First-principles data

SevenNet-l3i5+D3(BJ) (machine-learned potential) predicts that In4Ga3As7 [R3m] (-1% biaxial strain in the (0001) plane) has an elastic strain energy of 1.707 meV per atom and an average in-plane stress (tensile positive) of -1.062 GPa. PET-OMAD-S (machine-learned potential) gives Na2KS3 [Amm2] (+1.5% uniaxial strain along [100]) an elastic strain energy of 0.504 meV per atom and a uniaxial tensile stress (negative in compression) of 0.426 GPa. MACE-MPA-0 (machine-learned potential) gives monoclinic Hf1 Ni2 Si4 Ti1 [Pm, no. 6] (+2% axial strain along [100] at fixed cross-section) an elastic strain energy of 4.084 meV per atom and a uniaxial tensile stress (negative in compression) of 4.511 GPa. DFT-PBEsol predicts that monoclinic Au2 P3 [C2/m, no. 12] (uniaxially strained by +0.8% along [010]) has an elastic strain energy of 0.391 meV per atom and a uniaxial tensile stress (negative in compression) of 0.857 GPa. PET-OMAD-S (machine-learned potential) predicts that tetragonal Pt1 Si1 Zr1 [P4_222, no. 93] (+1% axial strain along [100] at fixed cross-section) has an elastic strain energy of 0.946 meV per atom and a uniaxial tensile stress (negative in compression) of 1.632 GPa. DFT (LDA) predicts that SrTiO3 [Amm2] (+3% uniaxial strain along [001]) (remark: doubtful) has an elastic strain energy of 8.386 meV per atom and a uniaxial tensile stress (negative in compression) of 7.230 GPa. DFT-PBE gives an atomically thin sheet of gallium selenide (GaSe) (strained -0.8% along both in-plane axes) an elastic strain energy of 1.115 meV per atom and a mean in-plane stress (σ_xx + σ_yy)/2 (negative in compression) of -0.721 N/m. GFN1-xTB (tight binding) predicts that trigonal S1 Se3 W2 [P3m1, no. 156] (uniaxially strained by -1.5% along [1-100]) has an elastic strain energy of 2.453 meV per atom and a uniaxial tensile stress (negative in compression) of -2.911 GPa. WC predicts that rhombohedral Al1 In1 N2 [R-3m, no. 166] ((0001) plane strained biaxially by +1%, remaining dimensions unchanged) has an elastic strain energy of 3.185 meV per atom and an average in-plane stress (tensile positive) of 5.144 GPa. SevenNet-l3i5 (machine-learned potential) predicts that tetragonal scheelite bismuth vanadate (uniaxially strained by -0.75% along [110]) has an elastic strain energy of 0.310 meV per atom and a uniaxial tensile stress (negative in compression) of -0.995 GPa. DFT (LDA) predicts that ZrSiC2 [P3m1] (+2% biaxial strain in the (0001) plane) has an elastic strain energy of 10.10 meV per atom and an average in-plane stress (tensile positive) of 6.103 GPa. MACE-MPA-0 (machine-learned potential) gives orthorhombic Nb3 P4 Ta1 [Pmm2, no. 25] ((010) biaxial strain, ε = +2.4%) an elastic strain energy of 19.14 meV per atom and an average in-plane stress (tensile positive) of 7.837 GPa. SevenNet-0 (machine-learned potential) predicts that RhBi2 [P21/c] (-1.5% biaxial strain in the (001) plane) has an elastic strain energy of 3.877 meV per atom and an average in-plane stress (tensile positive) of -1.521 GPa. DFT-r2SCAN gives orthorhombic Ga1 In2 P3 [Imm2, no. 44] (strained +2.25% in shear between [010] and [001]) an elastic strain energy of 1.992 meV per atom and a shear stress of 1.191 GPa. GFN1-xTB (tight binding) predicts that trigonal Al3 As2 P1 [P3m1, no. 156] ((0001) plane strained biaxially by +1.5%, remaining dimensions unchanged) has an elastic strain energy of 4.765 meV per atom and an average in-plane stress (tensile positive) of 2.273 GPa. MACE-MPA-0+D3(BJ) (machine-learned potential) gives MgCd2SnO4 [Amm2] (+2% uniaxial strain along [010], other dimensions held) (remark: doubtful: it relaxed to a cell whose proportions differ from the given one's by over 8%) an elastic strain energy of 1.562 meV per atom and a uniaxial tensile stress (negative in compression) of 1.694 GPa.